RbO₂ (C2/c), (010) surface plane, 4.5 Å film by DFT-LDA → work function φ 3.5 eV
WFe₂Ni (I4̄m2), Re_W defect, 1 in 8 by r²SCAN (remark: doubtful) → D(E) averaged from about 0.4 eV below to about 0.4 eV above EF 0.673 states/eV per atom, spin polarization ratio near the Fermi energy -31.41 %, total magnetization of the cell 25.41 μ_B, largest local spin magnetic moment μ_spin 2.374 μ_B
SrScPt₂In (I4̄m2), Nb_Sc defect, 1 in 5 by HSE → D(E) averaged from about 0.4 eV below to about 0.4 eV above EF 0.529 states/eV per atom
Ca₃Ir₄Sn₄ (I4̄3m), (001) surface plane, 8.0 Å film by r2SCAN+SOC (remark: doubtful: it includes the strain energy of another functional's geometry) → specific surface energy 1.4 J/m²
W₂B (I4/mcm) by DFT-LDA → D(E) averaged from about 0.4 eV below to about 0.4 eV above EF 0.556 states/eV per atom
WV2O6 (P42/mnm), (001) surface, 4.3 Å film by PET-OMat-S (machine-learned potential) → specific surface energy 1.5 J/m²
Mo₂CoNi₂Si₄ (P3̄m1), (101̄0) surface plane, 13.0 Å film by DFT-LDA → D(E) averaged from about 0.2 eV below to about 0.2 eV above EF 0.777 states/eV per atom
PbI2 (P3m1), sheet, 2 layers by DFT-LDA → ionization energy 6.5 eV